First-principles data

| Compound | Space group | System | experimental value | Theory | Remark | Surface energy [J/m²] |
|---|---|---|---|---|---|---|
| tungsten(110) surface | - | 8.9 Å thick | W (Im-3m): mean surface energy = 2.8 J/m² (solid-vapor surface) | EAM (force field) | - | 2.31 |
| VTi₂CN₂(112̄0) surface | P3m1, #156 | 7.4 Å thick | - | LDA | doubtful: it includes the strain energy of another functional's geometry | 3.38 |
| Li2AgSn | Fm-3m | (110) surface, 6.7 Å film | - | LDA | - | 0.81 |
| ordered CdS₀.₇₅Se₀.₂₅(010) surface | Cm, #8 | 8.5 Å thick | - | LDA | doubtful: it includes the strain energy of another functional's geometry | 0.43 |
| CdHgSSe | R3m | (11-20) surface, 6.3 Å film | - | PBE+D3 | doubtful: it includes the strain energy of another functional's geometry | 0.45 |
| PbHgBa(001) surface | C2/m, #12 | 6.1 Å thick | - | GGA-PBEsol | - | 0.46 |
| ordered In₀.₇₅Al₀.₂₅As(010) surface | Cm, #8 | 10.5 Å thick | - | LDA | - | 0.69 |
| ordered Ge₀.₅Si₀.₅O₂(010) surface | Cmmm, #65 | 12.3 Å thick | - | GGA-PBEsol | - | 1.14 |